Calculated properties

TM predicts that Al substituting for Ta in rock-salt TaC (space group Fm-3m) (12.5% Al) has an electronic DOS in a window of about ±0.4 eV centered on the Fermi energy of 0.300 states/eV per atom.
DFT (PBEsol) predicts that Sn_Nb (site 5 of 5) in TaNb5Co7 (space group R3m) (20% Sn) has an electronic DOS in a window of about ±0.4 eV centered on the Fermi energy of 1.309 states/eV per atom, a spin polarization near E_F of -8.92 %, a total magnetization of the cell of 1.398 Bohr magnetons and a largest on-site spin moment of 0.450 Bohr magnetons.
N12 predicts that Ti3SiC (space group Cmcm) has an electronic DOS in a window of about ±0.4 eV centered on the Fermi energy of 0.637 states/eV per atom.
r2SCAN+SOC predicts that Si_In in Mg4In3 (space group P6_3/m) (5.56% Si) has an electronic DOS in a window of about ±0.4 eV centered on the Fermi energy of 0.387 states/eV per atom.
hybrid DFT (HSE06) gives C_N (next to 1 Hf and 5 Ti) in HfTi5N4 (space group P-1) (1 in 12) an electronic DOS in a window of about ±0.4 eV centered on the Fermi energy of 0.358 states/eV per atom.
N12 predicts that Sn_V in V3Cr4 (space group R-3) (1 in 12) has an electronic DOS in a window of about ±0.4 eV centered on the Fermi energy of 0.977 states/eV per atom.
DFT (r2SCAN) gives Hf3TiIr2Al16 (space group I4mm) an electronic DOS in a window of about ±0.4 eV centered on the Fermi energy of 0.365 states/eV per atom and an enthalpy of mixing ΔH_mix from the P4/mmm end members Hf2IrAl8 and Ti2IrAl8 of 2.028 meV per atom.
DFT (r2SCAN) predicts that Vac_Al× (site 3 of 3) in MgLa2Zn3Al4 (space group P-4m2) (30-atom cell) has an electronic DOS in a window of about ±0.4 eV centered on the Fermi energy of 0.396 states/eV per atom.
HSE12 predicts that Vac_Mg× (8-fold site) in Mg4Y5Ag (space group P4/mmm) (40-atom cell) has an electronic DOS in a window of about ±0.4 eV centered on the Fermi energy of 0.722 states/eV per atom.
hybrid DFT (HSE06) predicts that Mo_Cr in LaCr2Si2C (space group P4/mmm) (1 in 8) has an electronic DOS in a window of about ±0.4 eV centered on the Fermi energy of 0.288 states/eV per atom, a spin polarization near E_F of 16.96 %, a total magnetization of the cell of 15.52 Bohr magnetons and a largest on-site spin moment of 2.283 Bohr magnetons.
BEEF-vdW predicts that Cl_C (site 2 of 3) in Nb8C3N5 (space group Amm2) (1 in 6) has an electronic DOS in a window of about ±0.4 eV centered on the Fermi energy of 0.351 states/eV per atom.
SCAN gives Pt4GaSn (space group P4/mmm) an electronic DOS in a window of about ±0.4 eV centered on the Fermi energy of 0.322 states/eV per atom.
HSE03 predicts that Nb_Ti× (next to 6 Nb and 8 Ti) in TiNb (space group I4/mmm) (32-atom cell) has an electronic DOS in a window of about ±0.4 eV centered on the Fermi energy of 1.375 states/eV per atom.
hybrid DFT (HSE06) predicts that Vac_Si× (9-fold site) in HfNi6Si4 (space group P-6m2) (33-atom cell) (remark: doubtful: the average over energy may be far from the value at the Fermi level itself, and can even change the other way) has an electronic DOS in a window of about ±0.4 eV centered on the Fermi energy of 0.352 states/eV per atom.
DFT (r2SCAN) predicts that Cd substituting for Cu (site 2 of 3) in Ni4Cu3Al7 (space group Amm2) (8.33% Cd) has an electronic DOS in a window of about ±0.4 eV centered on the Fermi energy of 0.270 states/eV per atom.
DFT-LDA predicts that Y2O (space group Fddd) has an electronic DOS in a window of about ±0.4 eV centered on the Fermi energy of 0.708 states/eV per atom.